Calculated properties

Calculations on the gas-phase protolysis Ru(CH3)Cp(CO)2 + HCOOH → Ru(HCOO)Cp(CO)2 + CH4 with ωB97X-D3(BJ) yield a transition-state entropy at 298 K and 1 bar (relative to the separated reactants, singlet path, step 1 of 2) of -163.7 J/(mol K) and a zero-point contribution to the transition-state enthalpy (relative to the separated reactants, singlet path, step 1 of 2) of -10.7 kJ/mol.